With DFT-r2SCAN, we obtain for α-germanium monotelluride a magnetic moment per atom of 0.00 Bohr magnetons per atom.

Calculations on metaarsenous acid (HAsO2) in Iba2, #45 with DFT-r2SCAN yield a calculated minimum direct band gap of 4.18 eV.

Calculations on the (100) face of niobium oxide diiodide (NbOI2) in C2, #5 with band alignment in G0W0 (on r²SCAN's bands) yield an IP (G0W0) of 6.12 eV and an EA (G0W0, most stable surface) of 4.32 eV.

Calculations on Li3Sc4Po8 in P-3m1, #164 with r²SCAN+rVV10 yield an E_f of -1.05 eV per atom.